Calculated properties

Formula  Space group  Case  Theory  Remark  Result  experiment
MoGeSi  Pmn21  (100) face, slab thickness = 10.1 Å  LDA  -  vacuum work function 4.83 eV  -
AgGaSSe  Cc  (010) face, slab thickness = 12.3 Å  r2SCAN+rVV10  -  ionisation energy 5.98 eV  -
Pt3Al  I4/mcm  Ge substituting for Al, 1 in 8  r2SCAN  doubtful: it includes the strain energy of another functional's geometry  substitution energy E_sub 1.64 eV  -
InGaN2  R3m  (11-20) face, slab thickness = 5.0 Å  PBEsol  -  electron affinity 4.59 eV  -
InAl2P3  P3m1  two-dimensional structure, 1 monolayer  PBEsol  doubtful: it includes the strain energy of another functional's geometry  heat of formation 0.19 eV/atom  -
NiFe  R-3m  (11-20) face, slab thickness = 8.7 Å  PBEsol  -  surface energy 2.64 J/m²  -
InGaSSe  R3m  -  PET-OMat-S+D3(BJ) (machine-learned potential)  -  G_Hill 12.26 GPa; E_Hill 32.01 GPa; single-crystal elastic constant C11 73.00 GPa; single-crystal elastic constant C12 20.73 GPa; single-crystal elastic constant C13 8.15 GPa; single-crystal elastic constant C33 40.66 GPa  -
CdSiAs2  R3m  (11-20) face, slab thickness = 6.1 Å  MACE-MPA-0 (machine-learned potential)  -  surface energy 0.23 J/m²  -
TiSi2O6  C2/c  (001) face, slab thickness = 10.1 Å  WC  doubtful: it includes the strain energy of another functional's geometry  surface energy 1.88 J/m²  -
HfZrW4  F-43m  -  optB88-vdW  -  electronic density of states near the Fermi level (within about 0.4 eV) 0.484 states/eV per atom  -
InGa5Se4S2  Cm  two-dimensional structure, 1 monolayer  HSE06@PBE  doubtful  ionisation energy 6.40 eV  -
SrCaZr2Nb4O16  C2  -  LDA  -  calculated band-gap energy 3.02 eV  -
TaS2  -  point defect Cl_S in a sheet, 1 out of 24  PET-OMAD-S (machine-learned potential)  -  substitution energy E_sub -0.36 eV  -
Hg2Zn3SeTe4  Imm2  -  Stillinger-Weber (force field)  without LO-TO splitting  top zone-centre optical mode 295 1/cm  -
Al4SbAs3  P-43m  -  PBEsol  doubtful  direction-averaged optical dielectric constant 10.68  -
rock-salt HfC  Fm-3m  (001) face, slab thickness = 4.6 Å  LDA  doubtful: it includes the strain energy of another functional's geometry  surface energy 2.24 J/m²  HfC (phase not stated): mean surface energy 1.825 J/m² (1773 K, multiphase equilibrium)
NiCu2Al3  -  film with its surfaces parallel to the (10-10) planes, roughly 7 Å in thickness, a {211} face of the cubic parent, outermost aluminum substituted with cobalt  PBEsol  -  magnetic moment 0.17 μB per atom  -
Ba2Sr2HfZr3O12  P4mm  -  PBEsol  doubtful: the cell and its end members may not have kept one structure  excess enthalpy over a mechanical mixture of P4/mmm BaSrHf2O6 and P4/mmm BaSrZr2O6 0.159 meV/atom  -
Li2AgGe  Fm-3m  (110) surface, 8.7 Å film  PBEsol  -  vacuum work function 3.44 eV  -
MgY2  R32  neutral point defect V_Mg, 24-atom cell, Y-rich growth conditions  PBEsol  -  defect formation energy 1.63 eV  -
HfTaAlC  P-3m1  point defect In_Al, 1 out of 8  r2SCAN  -  electronic density of states near the Fermi level (within about 0.4 eV) 0.309 states/eV per atom  -
NaCdSb  Pnma  -  MACE-MPA-0 (machine-learned potential)  -  average volume per atom 27.5 Å3/atom  -
MgCdTi2O6  R3  -  MACE-MPA-0 (machine-learned potential)  -  heat of formation -2.73 eV/atom  -
SnGeBiSb3Te8  Cm  -  PBE+D3(BJ)  -  average volume per atom 31.4 Å3/atom  -